Computed values

[MACE-MPA-0+D3(BJ) (machine-learned potential)] AgLiS (space group Cmcm, No. 63): lowest Γ-point phonon frequency excluding acoustic modes (imaginary reported as negative) = 36.26 cm^-1
[MACE-MPA-0+D3(BJ) (machine-learned potential)] TlInP2 (space group R3m, No. 160): lowest Γ-point phonon frequency excluding acoustic modes (imaginary reported as negative) = 41.67 cm^-1
[GGA-PBE] MgSi3 (space group P-6m2, No. 187): lowest Γ-point phonon frequency excluding acoustic modes (imaginary reported as negative) = 102.9 cm^-1
[optB88-vdW] WReSe4, 2D slab: lowest Γ-point phonon frequency excluding acoustic modes (imaginary reported as negative) = 96.05 cm^-1
[EAM (force field)] Fe2Co3Cu3 (space group P-4m2, No. 115): lowest Γ-point phonon frequency excluding acoustic modes (imaginary reported as negative) = 133.8 cm^-1
[GGA-PBE] GaN (space group P63/mmc): lowest Γ-point phonon frequency excluding acoustic modes (imaginary reported as negative) = -43.11 cm^-1, average high-frequency dielectric constant = 9.321 [measured: GaN (P63mc): electronic permittivity = 5.35]
[MACE-MPA-0 (machine-learned potential)] HfWSi4 (space group Cmmm): lowest Γ-point phonon frequency excluding acoustic modes (imaginary reported as negative) = 109.3 cm^-1
[r2SCAN+rVV10] KMgBO3 (space group P63/mmc): lowest Γ-point phonon frequency excluding acoustic modes (imaginary reported as negative) = 139.2 cm^-1
[rigid-ion Morse (force field)] Mg2SnGeO6 (space group R3, No. 146), P = 2 GPa: lowest Γ-point phonon frequency excluding acoustic modes (imaginary reported as negative) = 182.8 cm^-1
[MACE-MPA-0 (machine-learned potential)] Zn4ZrP2Sb2 (space group P4/mmm): lowest Γ-point phonon frequency excluding acoustic modes (imaginary reported as negative) = 35.50 cm^-1
[SevenNet-l3i5+D3(BJ) (machine-learned potential)] half-Heusler ScPdSb (space group F-43m, No. 216), +2.25% (110) biaxial strain, out-of-plane dimension fixed: lowest Γ-point phonon frequency excluding acoustic modes (imaginary reported as negative) = 153.3 cm^-1
[GGA-PBEsol] MoNbCN (space group R3m, No. 160): lowest Γ-point phonon frequency excluding acoustic modes (imaginary reported as negative) = 160.6 cm^-1